| compound | system | theory | remark | charged-state formation energy (q = 0) [eV] |
|---|---|---|---|---|
| N_O defect in amorphous InGaZnO₄ with a low mass density of 5.53 g cm⁻³ | O site, original bond lengths 1.87 Å (Ga) and 2.11, 2.24, 2.42 Å (In), Fermi energy at the CBM, relative to ½N₂ and ½O₂ | DFT-r2SCAN | a learned potential made the glass; not checked against measurements, and a related check on crystals missed; a single hole may be bound too weakly; one site in one model | 4.80 |